Simulation summary

bare Ru(0001), surface Ru atom (bonded to 9 Ru, and to C of the adsorbate; 0.1 Å above the adsorbate-free surface's top heavy atom) beside intact adsorbed 2,2,6,6-tetramethyl-3,5-heptanedione (enol), coverage 0.63 per nm² | PBEsol ΔSCF on r2SCAN+rVV10 geometries (remark: its lab check passed, but had no case like this) | binding energy of the Ru 3d5/2 photoemission line (zero at the Fermi level, calibrated using one measured line) 279.60 eV | Ru 3d5/2 CLS relative to the substrate component -0.40 eV